Q: What does MACE-MPA-0 (machine-learned potential) give for a (010)-oriented surface of Ta2O5 (space group Cmmm, no. 65) (19.5 Å film)?
A: The specific surface energy is 0.69 J/m2.